{"compound": "(100) Ba2 Bi1 Ir1 O6 surface", "space_group": "R-3, #148", "method": "DFT (r2SCAN)", "IP [eV]": 3.05}